{"compound": "molybdenum diphosphide", "space_group": "Cmc21", "method": "DFT (r2SCAN)", "formation energy [eV atom⁻¹]": -0.56}
{"compound": "CoInO3", "space_group": "R3c", "system": "ISPIN = 1", "method": "r2SCAN+U", "formation energy [eV atom⁻¹]": -1.46}
{"compound": "rock-salt thorium monosulphide", "method": "r2SCAN+rVV10", "formation energy [eV atom⁻¹]": -2.08, "experiment": "formation enthalpy = -94.5 kcal/mol (single crystal, 298 K)"}
{"compound": "KNaCd2P2", "space_group": "Pmma", "method": "rev-vdW-DF2", "formation energy [eV atom⁻¹]": -0.32}
{"compound": "cadmium monochloride", "space_group": "Cmc21", "method": "r2SCAN+rVV10", "formation energy [eV atom⁻¹]": -1.00}
{"compound": "tetragonal bismuth(III) oxychloride", "method": "r2SCAN+D3", "formation energy [eV atom⁻¹]": -1.48, "experiment": "formation enthalpy = -366.9 kJ/mol (tetragonal, 298 K)"}
{"compound": "diantimony triselenide", "space_group": "P-3m1", "method": "HSE06+D3", "formation energy [eV atom⁻¹]": -0.25, "experiment": "Sb2Se3 (Pnma): formation enthalpy = -127.7 kJ/mol (298 K)"}
{"compound": "Rb2CuTaS4", "space_group": "Fddd", "method": "r2SCAN+rVV10", "formation energy [eV atom⁻¹]": -1.27}
{"compound": "orthorhombic plumbous bromide", "method": "r2SCAN+rVV10", "formation energy [eV atom⁻¹]": -1.05, "experiment": "formation enthalpy = -66.2 kcal/mol, or -0.957 eV/atom (PbCl2 type, 298 K)"}
{"compound": "scandium oxide chloride", "space_group": "Pmmn", "method": "vdW-DF3-opt2", "formation energy [eV atom⁻¹]": -3.19, "experiment": "formation enthalpy = -957.3 kJ/mol, or -3.307 eV/atom (298 K)"}
{"compound": "A15 trimolybdenum silicide", "method": "DFT (r2SCAN)", "formation energy [eV atom⁻¹]": -0.33, "experiment": "formation enthalpy = -125.2 kJ/mol (single crystal, 298 K)"}
{"compound": "BaAgGe", "space_group": "P63/mmc", "method": "DFT (r2SCAN)", "formation energy [eV atom⁻¹]": -0.45}
{"compound": "MgNi2Be", "space_group": "P4/mmm", "method": "DFT (r2SCAN)", "formation energy [eV atom⁻¹]": -0.23}
{"compound": "NaSn(SO4)F", "space_group": "P-1", "method": "r2SCAN+rVV10", "formation energy [eV atom⁻¹]": -1.92}
{"compound": "NiCd2", "space_group": "P4/mmm", "method": "DFT (r2SCAN)", "formation energy [eV atom⁻¹]": -0.01}
{"compound": "CuSbTe", "space_group": "Cmcm", "method": "rev-vdW-DF2", "formation energy [eV atom⁻¹]": 0.02}
{"compound": "CsAuBr2Cl", "space_group": "I4/mmm", "method": "r2SCAN+rVV10", "formation energy [eV atom⁻¹]": -1.13}
{"compound": "PdPt2S6", "space_group": "P3m1", "method": "r2SCAN+rVV10", "formation energy [eV atom⁻¹]": -0.38}
{"compound": "Na2VO2N", "space_group": "C2221", "method": "r2SCAN+rVV10", "formation energy [eV atom⁻¹]": -1.85}
{"compound": "LuGaI", "space_group": "P-3m1", "method": "r2SCAN+rVV10", "formation energy [eV atom⁻¹]": -1.09}
{"compound": "Zn4N2Te", "space_group": "R3", "method": "DFT (r2SCAN)", "formation energy [eV atom⁻¹]": -0.14}
{"compound": "ZrSn2", "space_group": "Fddd", "method": "DFT (r2SCAN)", "formation energy [eV atom⁻¹]": -0.43}
{"compound": "RuPd2", "space_group": "Immm", "method": "DFT-PBEsol", "formation energy [eV atom⁻¹]": 0.19}
{"compound": "Na2PbSeBr2", "space_group": "I4/mmm", "method": "optB86b-vdW", "formation energy [eV atom⁻¹]": -1.22}
{"compound": "Y2Ru2Te", "space_group": "R-3m", "method": "DFT (r2SCAN)", "formation energy [eV atom⁻¹]": -0.78}
{"compound": "boron thiophosphate", "space_group": "I222", "method": "optB86b-vdW", "formation energy [eV atom⁻¹]": -0.30}
{"compound": "LuZr2N", "space_group": "P3m1", "method": "r2SCAN+rVV10", "formation energy [eV atom⁻¹]": -0.97}
{"compound": "copper(II) sulphide", "space_group": "R-3m", "method": "r2SCAN+rVV10", "formation energy [eV atom⁻¹]": -0.09, "experiment": "CuS (covellite, P63/mmc): formation enthalpy = -53.1 kJ/mol (298.15 K)"}
{"compound": "NaLuRuH6", "space_group": "F-43m", "method": "DFT (r2SCAN)", "formation energy [eV atom⁻¹]": -0.57}
{"compound": "Na7Al3O8", "space_group": "P-1", "method": "r2SCAN+rVV10", "formation energy [eV atom⁻¹]": -2.40}
{"compound": "Tl2MgCl2", "space_group": "R-3m", "method": "rev-vdW-DF2", "formation energy [eV atom⁻¹]": -1.13}
{"compound": "AgTa(BO3)2", "space_group": "R-3", "method": "DFT (r2SCAN)", "formation energy [eV atom⁻¹]": -2.39}